Calculated properties

[optB88-vdW] Ti2RuAl5 (Cmmm): volume per atom = 15.2 Å3/atom
[SevenNet-l3i5 (machine-learned potential)] In2Al3As3P2 (R3m), +1% biaxial strain in the (0001) plane: energy relative to the unstrained structure = 1.946 meV per atom, mean in-plane stress σ∥ (positive = tensile) = 1.247 GPa
[SevenNet-0 (machine-learned potential)] Y3Zn2Al (P4/mmm): lowest zone-center optical phonon frequency (negative if imaginary) = 66.52 cm⁻¹
[HSE06] Ti2TaBi (P4/mmm): elastic constant C13 = 82.95 GPa, elastic constant C33 = 258.7 GPa, elastic constant C44 = 76.66 GPa, VRH Poisson's ratio = 0.270, longitudinal sound speed in the polycrystalline material = 4.705 km/s, transverse sound velocity vt of the polycrystalline aggregate = 2.640 km/s